Within HSE, ZrO2 (zirconia) in Pnma (remark: doubtful: it includes the strain energy of another functional's geometry) is found to have a formation enthalpy of -3.6 eV per atom. Experiment gives ZrO2 (phase not stated) a formation enthalpy of -1100 kJ/mol (298 K).
Cu3S2Te2V in Cmm2 was studied in r²SCAN, where its formation enthalpy equals -0.5 eV per atom.
Within HSE, Al3Cu3NbW in P4mm is found to have a formation enthalpy of 0.1 eV per atom.
Within BEEF-vdW, MgO4Y2 in Imma is found to have a formation enthalpy of -3.3 eV per atom.
Within r²SCAN, AlAs2Ga5P4 in P3m1 is found to have a formation enthalpy of -0.3 eV per atom.
Ge2Se6Te in C2/m was studied in rVV10, where its formation enthalpy equals 0.0 eV per atom.
Within PET-OMat-S (machine-learned potential), AlMg2Pd in P63/mmc is found to have a formation enthalpy of -0.5 eV per atom.
AlCuHfRh in F-43m was studied in r2SCAN+SOC, where its formation enthalpy equals -0.7 eV per atom.
Within optPBE-vdW, C2Mn3Sn2V in P3m1 is found to have a formation enthalpy of -0.1 eV per atom.
Within MACE-MPA-0 (machine-learned potential), Bi6CaSr3 in C2 is found to have a formation enthalpy of -0.7 eV per atom.
Within r²SCAN, ZnSiN2 in I-42d is found to have a formation enthalpy of -1.0 eV per atom.
Within r2SCAN-L, Hf5Ni3 in P4/mmm is found to have a formation enthalpy of -0.3 eV per atom.